Simulation summary

compound, symmetry, case, theory, result
Nb3TiC2N2, "P3m1, no. 156", -, DFT-PBEsol, average DOS within approximately ±0.2 eV of the Fermi level 0.394 states/eV per atom
Ba3WO6, Fm-3m, at 10 GPa, DFT-HSE06, theoretical electronic band gap 4.1 eV
Sc2Sn2O7, "Fd-3m, no. 227", -, DFT-r2SCAN, mh* (harmonic average over directions) 0.999 m_0
B5P2AsSb2, "R3m, no. 160", R3m order with 25% unlike pairs, DFT-HSE06, unit-cell parameter a 3.440 Å; c 42.27 Å; density ρ 4.997 g cm⁻³; mean NN distance 2.031 Å
CrPt2Zn, "P4/mmm, no. 123", -, DFT-r2SCAN, bulk elastic modulus 188 GPa
Fr2TeCl6, "Fm-3m, no. 225", -, DFT-HSE06, unit-cell parameter a 10.87 Å; density ρ 4.071 g cm⁻³; mean NN distance 2.831 Å; distance from tellurium to the closest atom in its first coordination shell 2.540 Å; maximum first-shell Te–neighbour separation r_max 2.540 Å
Co2PtPd, "P4/mmm, no. 123", -1% uniaxial strain along [001], DFT-PBEsol, average DOS within approximately ±0.2 eV of the Fermi level 1.191 states/eV per atom; spin polarization around the Fermi energy -71.10 %; maximum spin magnetic moment on a single atom 1.878 μ_B; orbital magnetic moment of the most magnetic element 0.099 μ_B; σ_uniaxial (tensile > 0) -2.136 GPa
Zr2FeIr2CoAl2, "P-4m2, no. 115", +1.5% uniaxial strain along [001], PET-OMat-S (machine-learned potential), strain energy Es 1.735 meV per atom; σ_uniaxial (tensile > 0) 2.407 GPa